First-principles data

At the PBEsol level, trigonal ordered Hf0.5Ti0.5SiC2 (space group P3m1) ((1+1) SL) shows a density of 5.575 g/cc, an avg. NN distance rNN of 1.950 Å, an a-axis lattice constant of 3.231 Å, a c-axis length of 10.89 Å, a mean separation ⟨d⟩ between titanium and its 4 closest neighbors of 2.022 Å and a mean separation ⟨d⟩ between hafnium and its 4 closest neighbors of 2.119 Å.
According to PBEsol, Li2TaNbO6 (space group R3) (2 + 2 superlattice) has a density of 6.062 g/cc, an avg. NN distance rNN of 1.932 Å, an a-axis lattice constant of 5.138 Å, a c-axis length of 27.58 Å, a mean separation ⟨d⟩ between niobium and its 6 closest neighbors of 1.991 Å and a mean separation ⟨d⟩ between tantalum and its 6 closest neighbors of 1.994 Å.
According to PBE, tetragonal AgCuIn2Se2S2 (space group P-4) ((2+2) SL) has a density of 5.142 g/cc, an avg. NN distance rNN of 2.453 Å, an a-axis lattice constant of 5.854 Å, a c-axis length of 11.74 Å, a mean separation ⟨d⟩ between selenium and its 4 closest neighbors of 2.597 Å and a mean separation ⟨d⟩ between sulfur and its 4 closest neighbors of 2.489 Å.
According to PBE+D3(BJ), monoclinic ZrSnSe2S2 (space group Pm) ((3+3) SL) has a density of 5.018 g/cc, an avg. NN distance rNN of 2.612 Å, an a-axis lattice constant of 6.569 Å, a length of lattice vector b of 3.689 Å, a c-axis length of 17.70 Å and a cell angle beta (conventional cell) of 91.55 degrees.
According to LDA, trigonal ordered In0.25Ga0.25Al0.5N (space group P3m1) ((1+1) SL) has a density of 5.255 g/cc, an avg. NN distance rNN of 1.916 Å, an a-axis lattice constant of 3.200 Å, a c-axis length of 10.50 Å, a mean separation ⟨d⟩ between gallium and its 4 closest neighbors of 1.949 Å and a mean separation ⟨d⟩ between indium and its 4 closest neighbors of 2.084 Å.
At the PBEsol level, orthorhombic HfZnCd (space group Imma) ((1+1) SL) shows a density of 10.95 g/cc, an avg. NN distance rNN of 2.800 Å, an a-axis lattice constant of 5.290 Å, a length of lattice vector b of 5.442 Å, a c-axis length of 7.505 Å and a mean separation ⟨d⟩ between zinc and its 6 closest neighbors of 2.661 Å.
At the PBE level, orthorhombic WHfO4 (space group Cmmm) shows a density of 9.642 g/cc, an avg. NN distance rNN of 2.042 Å, an a-axis lattice constant of 6.830 Å, a length of lattice vector b of 6.990 Å, a c-axis length of 3.076 Å and a mean separation ⟨d⟩ between hafnium and its 6 closest neighbors of 2.092 Å.
According to PBEsol, trigonal NbWAl10 (space group P312) ((1+1) SL) has a density of 4.848 g/cc, an avg. NN distance rNN of 2.754 Å, an a-axis lattice constant of 4.926 Å, a c-axis length of 8.908 Å, a mean separation ⟨d⟩ between tungsten and its 12 closest neighbors of 2.793 Å and a mean separation ⟨d⟩ between niobium and its 12 closest neighbors of 2.815 Å.
At the PBE level, monoclinic CuNiInSb (space group P2_1) ((2+2) SL) shows a density of 8.286 g/cc, an avg. NN distance rNN of 2.589 Å, an a-axis lattice constant of 6.720 Å, a length of lattice vector b of 5.164 Å, a c-axis length of 8.330 Å and a cell angle beta (conventional cell) of 95.65 degrees.
At the PBE level, NaBiTeSe (space group P3m1) (4 + 4 superlattice) shows a density of 4.726 g/cc, an avg. NN distance rNN of 2.869 Å, an a-axis lattice constant of 5.174 Å, a c-axis length of 26.58 Å, a mean separation ⟨d⟩ between tellurium and its 4 closest neighbors of 3.046 Å and a mean separation ⟨d⟩ between selenium and its 4 closest neighbors of 2.957 Å.
At the PBEsol level, trigonal magnesium silicon nitride (space group P3m1) shows a density of 3.071 g/cc, an avg. NN distance rNN of 1.785 Å, an a-axis lattice constant of 3.086 Å, a c-axis length of 5.272 Å and a mean separation ⟨d⟩ between magnesium and its 4 closest neighbors of 2.004 Å. Experimentally, MgSiN2 (Pna21) has a density of 3.12 g/cm³ (X-ray density, X-ray powder diffraction).
According to PBE+D3(BJ), trigonal ordered Hf0.5Zr0.5SnS3Se (space group P3m1) ((1+1) SL) has a density of 5.166 g/cc, an avg. NN distance rNN of 2.586 Å, an a-axis lattice constant of 3.671 Å, a c-axis length of 23.61 Å, a mean separation ⟨d⟩ between zirconium and its 6 closest neighbors of 2.618 Å and a mean separation ⟨d⟩ between hafnium and its 6 closest neighbors of 2.604 Å.